Calculations on hydrogen at the symmetric [-111] tilt boundary Σ7 (321) of bcc molybdenum (interstitial site, solute coverage 2.69 atoms/nm²) with r2SCAN + Landauer transport (remark: this method missed its lab check on pure metals' clean boundaries; may not be converged) yield a RA_doped − RA_clean of 0.006 fΩ m², an area-normalized resistance of 0.772 fΩ m², an average electron reflection coefficient of 47.9 % and an area-normalised Landauer conductance, G/A of 0.6201 ×10¹⁵ S/m².
With LAK + Landauer transport, we obtain for interstitial F at an asymmetric Σ75 (3 -4 0)/(2 -11 10) GB in fcc Cu, 52.2° (site at rank 1 of 62 in descending stability according to a machine-learned interatomic potential, solute atoms per area 1.04 nm⁻²) (remark: the same calculation in r2SCAN missed its lab check on pure metals' clean boundaries) a RA_doped − RA_clean of 0.068 fΩ m², an area-normalized resistance of 0.270 fΩ m², an average electron reflection coefficient of 23.9 % and an area-normalised Landauer conductance, G/A of 0.8870 ×10¹⁵ S/m².
With r2SCAN + Landauer transport, we obtain for N solute at the (11-24)[1-100] STGB in hcp Ru (interstitial site, solute coverage 3.1 atoms/nm²) (remark: this method missed its lab check on pure metals' clean boundaries; may not be converged) a RA_doped − RA_clean of -0.14 fΩ m², an area-normalized resistance of 0.602 fΩ m², an average electron reflection coefficient of 51.5 % and an area-normalised Landauer conductance, G/A of 0.8548 ×10¹⁵ S/m².